Cu at the Σ17 (530)[001] symmetric tilt boundary in bcc Mo, replacing Mo at the most open boundary site, coverage of one solute atom per 0.87 nm²
functional: DFT-r2SCAN
remark: this method missed its lab check
segregation energy relative to a substitutional site in bulk Mo (negative = favorable segregation): -0.25 eV